Calculations on an F atom (bonded to N; one of 3 alike) of intact adsorbed NF3 on clean monoclinic HfO2(-111) surface (adsorbate coverage of 0.76 per nm²) with r2SCAN+rVV10 (remark: at best metastable, as a reacted form is lower) yield a bond distance R(F–N) of 1.37 Å and a vertical distance above the highest heavy atom of the adsorbate-free surface of 2.1 Å.